Calculated properties

Ce2Ni3Si5 (Ibam, no. 72) | DFT-r2SCAN | largest site-resolved magnetic moment 0.73 μB | saturation magnetization 0.00 T | absolute spin polarisation at the Fermi level 0.0 % | energy of the lowest non-ferromagnetic order relative to the ferromagnetic state -11 meV per magnetic atom
Pb2S4O6(SO4) (C2, no. 5) | DFT-PBE | atomic volume 17.6 Å3/atom
Li2ThSe3 (R3, no. 146) | DFT-HSE06 | calculated electronic band gap 3.45 eV
Pt4B (Pmma) | DFT-r2SCAN | ρ 18.15 g/cm^3 | atomisation energy per atom 5.96 eV per atom | density of states at the Fermi level 0.56 per eV per atom